Simulation summary

1. Bi$_{2}$O$_{2}$S (Pnnm, no. 58): GW (G₀W₀@r²SCAN) computed direct band gap 2.08 eV, Z factor at the valence band edge 0.76, quasiparticle weight at the conduction band minimum 0.81, computed band-gap energy (incl. SOC) 1.37 eV, computed direct band gap with SOC 1.76 eV
2. Cs$_{3}$NdBi$_{2}$Te$_{6}$ (C2/m, no. 12): HSE06 (remark: 4f levels left out) computed direct band gap 2.41 eV
3. SrGeF$_{6}$ (R$\bar{3}$, no. 148): GW (G₀W₀@r²SCAN) computed direct band gap 11.72 eV, Z factor at the valence band edge 0.82, quasiparticle weight at the conduction band minimum 0.89, computed band-gap energy (incl. SOC) 11.54 eV, computed direct band gap with SOC 11.71 eV
4. GaAl4Sb5 (Imm2): GW (G₀W₀@r²SCAN) computed direct band gap 2.01 eV, Z factor at the valence band edge 0.78, quasiparticle weight at the conduction band minimum 0.78, computed band-gap energy (incl. SOC) 1.57 eV, computed direct band gap with SOC 1.80 eV; vs measured: Al0.8Ga0.2Sb (alloy, F-43m): band gap 1.49 eV (300 K, cast ingot, p-type 8.6e17 to 2.8e18 cm-3, optical)